Simulation summary

compound & symmetry & method & unsigned quadrupole coupling constant (QCC) of Co [MHz] & maximum cobalt nuclear quadrupole resonance (NQR) frequency [MHz] & V_zz at the Rh nucleus [×10²¹ V/m²] & EFG asymmetry parameter η at the Rh site \\
\hline
SrCoRhO6 & P1 & r2SCAN+U & 136 & 29.1 & 4.86 & 0.32 \\